Formula & Symmetry & Theory & Average volume per atom [Å³ per atom] \\
\hline
Ba$_{2}$ZrSe$_{4}$ & P2$_{1}$/m, monoclinic & r2SCAN+rVV10 & 33.2 \\